DFT results

ZnHfN2 (P3m1), (11-20) surface, ending in ZnHfN2 over ZnHfN2, from the bulk band edges by r2SCAN → electron affinity 1.67 eV
CaMoO4(110) slab (C2/m), O termination above O and Ca, from the bulk band edges by r2SCAN → electron affinity 2.64 eV
tetragonal spinel CuCr2O4(110) slab, Cu termination above 2 O, from the bulk band edges by HSE06 → electron affinity 4.31 eV
LiGaCl4(010) slab (P2_1/c), Li termination above Cl, from the bulk band edges by r2SCAN → electron affinity 3.09 eV
Sr3Cu2Fe2O5S2(101) slab (I4/mmm), S termination above Cu, from the bulk band edges by HSE06 → electron affinity 1.76 eV
SrSn4Te5(103) slab (Immm), half a layer of SrTe termination above SnTe, from the bulk band edges by HSE06 → electron affinity 3.39 eV
Ba2ZnF6(116) slab (I4/mmm), F termination above half a layer of F and Ba, from the bulk band edges by r2SCAN → electron affinity 1.38 eV
MgMo2O5 (Cmcm), (100) surface, ending in half a plane of MgMo2O5 over MgMo2O5, from the bulk band edges by r²SCAN+U → electron affinity 2.95 eV